First-principles data

LAK on r2SCAN geometries predicts that an O atom (bonded to 2 Ga and 1 Zn at 1.84 to 2.04 Å) in amorphous Ga-Zn oxide (Ga:Zn = 2:1) (defect-free, quenched sample 7) (remark: such values missed their lab check; a learned potential made the glass) has a quadrupole coupling C_Q of ¹⁷O of 4.98 MHz.